{"formula": "NiFe", "sg": "R-3m", "xc": "GGA-PBEsol", "remark": "doubtful: it includes the strain energy of another functional's geometry", "formation energy from the elements [eV/atom]": 0.02}